DFT results

| crystal | space group | theory | imaginary part of the dielectric constant due to interband transitions at 3 eV | imaginary part of the dielectric constant due to interband transitions at 5 eV |
|---|---|---|---|---|
| Sr2Ir3AgGa4 | P-4m2, No. 115 | DFT-r2SCAN | 9.0 | 4.2 |